gas-phase reaction Si(OH)(OMe)3 → Si(OMe)3 + OH; a collision-limit estimate on r²SCAN-D4//PBE0-D3(BJ) (remark: not checked against measurements); log₁₀ of the upper-bound high-pressure-limit rate coefficient in s⁻¹ at 200 °C: -42.3; log₁₀ of the upper-bound high-pressure-limit rate coefficient in s⁻¹ at 300 °C: -31.8; log₁₀ of the upper-bound high-pressure-limit rate coefficient in s⁻¹ at 400 °C: -24.4
gas-phase reaction Mo(iPr)Cl5 → MoCl5 + iPr; a collision-limit estimate on ωB97M-V//PBE0-D3(BJ) (remark: not checked against measurements; unsure, as CCSD(T) disagrees; at the collision or kT/h limit); log₁₀ of the upper-bound high-pressure-limit rate coefficient in s⁻¹ at 200 °C: 13.0; log₁₀ of the upper-bound high-pressure-limit rate coefficient in s⁻¹ at 300 °C: 13.1